Zr6C4As [Cmcm] by r2SCAN => mean net atomic charge of Zr from Bader analysis 1.71 e, mean net atomic charge of C from Bader analysis -2.12 e, mean net atomic charge of As from Bader analysis -1.75 e
orthorhombic ZrBe [Cmcm] by r2SCAN => mean net atomic charge of Zr from Bader analysis 0.99 e
hexagonal SrNi2Ge [P63/mmc] by r2SCAN => mean net atomic charge of Sr from Bader analysis 1.35 e, mean net atomic charge of Ni from Bader analysis -0.45 e, mean net atomic charge of Ge from Bader analysis -0.45 e
triclinic NH4CoBr3 [P-1] by r2SCAN+U+rVV10 => mean net atomic charge of N from Bader analysis -1.14 e, mean net atomic charge of H from Bader analysis 0.49 e, mean net atomic charge of Co from Bader analysis 1.13 e, mean net atomic charge of Br from Bader analysis -0.65 e
NiAs-type manganese antimonide by r2SCAN => mean net atomic charge of Mn from Bader analysis 0.64 e, mean net atomic charge of Sb from Bader analysis -0.64 e
tetragonal NiRh4ZnGa2 [P4/mmm] by r2SCAN => mean net atomic charge of Ni from Bader analysis 0.31 e, mean net atomic charge of Rh from Bader analysis -0.52 e, mean net atomic charge of Zn from Bader analysis 0.51 e, mean net atomic charge of Ga from Bader analysis 0.63 e
hexagonal Tb6FeBi2 [P-62m] by r2SCAN+rVV10 => mean net atomic charge of Tb from Bader analysis 1.02 e, mean net atomic charge of Fe from Bader analysis -2.37 e, mean net atomic charge of Bi from Bader analysis -1.89 e
tetragonal Be5Te3Se2 [I-4m2] by r2SCAN => mean net atomic charge of Be from Bader analysis 1.59 e, mean net atomic charge of Te from Bader analysis -1.55 e, mean net atomic charge of Se from Bader analysis -1.63 e
orthorhombic Ba2TaO3N [Cmcm] by r2SCAN => mean net atomic charge of Ba from Bader analysis 1.52 e, mean net atomic charge of Ta from Bader analysis 2.80 e, mean net atomic charge of O from Bader analysis -1.40 e, mean net atomic charge of N from Bader analysis -1.65 e
tetragonal Mg4Ni3In8 [P-4m2] by r2SCAN => mean net atomic charge of Mg from Bader analysis 1.53 e, mean net atomic charge of Ni from Bader analysis -1.05 e, mean net atomic charge of In from Bader analysis -0.37 e
triclinic C21H15ClO2S [P-1] by r2SCAN+rVV10 => mean net atomic charge of C from Bader analysis 0.02 e, mean net atomic charge of H from Bader analysis 0.07 e, mean net atomic charge of O from Bader analysis -1.24 e, mean net atomic charge of S from Bader analysis 1.42 e, mean net atomic charge of Cl from Bader analysis -0.26 e
BaZr(PO4)2 [P-3m1] by r2SCAN => mean net atomic charge of Ba from Bader analysis 1.72 e, mean net atomic charge of Zr from Bader analysis 2.81 e, mean net atomic charge of P from Bader analysis 3.90 e, mean net atomic charge of O from Bader analysis -1.54 e